Calculated properties

With harmonic transition-state theory on optB88-vdW//rev-vdW-DF2, we obtain for the reaction CH3CH2I* → CH2CH2I* + H* on Ru(0001) precovered with 2.0 CH2CHCHCH2 per nm² (1.02 nm² cell) (remark: the same calculation in rev-vdW-DF2 missed its lab check on clean surfaces' barriers; any barrier to entering the layer is left out; the saddle is mainly another motion than the bond's breaking; further bonds break past the saddle) a decadic logarithm of the reactive sticking coefficient at 300 °C in the absence of blocking by the layer of 0.0.